| crystal | symmetry | case | functional | result |
|---|---|---|---|---|
| Ba₃LuSb₂O₉ | C2/m | - | r2SCAN meta-GGA | crystal density 7.27 g/cc; ΔE vs. competing phases 22 meV per atom; atomization energy per atom 5.44 eV atom⁻¹ |
| K₄TaSe₄F | P4̄3m | gap: G0W0, wavelength: 589, thickness: 500 | r2SCAN with independent particles and G0W0's gap | difference in optical absorption threshold between polarizations 0.00 eV; α(589 nm) 0.00 per μm; ε∞ (IPA) 3.42; Abbe number 18.7 |
| Yb₂SnH₂ | I4/mmm | - | r2SCAN meta-GGA | computed VBM–CBM gap 0.00 eV |
| LiCaBiSe₃ | Cm | - | HSE06 hybrid DFT | computed VBM–CBM gap 1.42 eV |